Simulation summary

* ZnCu2Y [Pnma, no. 62], (100) surface, 3.4 Å slab: DFT-HSE06 work function 3.64 eV
* Ni8PtV2 [C2/m, no. 12], (100) surface, 12.4 Å slab: DFT-r2SCAN density of states within about 0.2 eV of the Fermi level 1.114 states/eV per atom